Computed values

CH3CH2OH adsorbed on Mo(110) with a precoverage of 2.9 (CH3)3CN nm⁻², cell cross-section 1.75 nm^2 | rev-vdW-DF2 (remark: this method missed its lab check on clean surfaces; the clean surface's cell may differ in width) | shift in adsorption energy vs. the clean surface (positive if weaker): 0.30 eV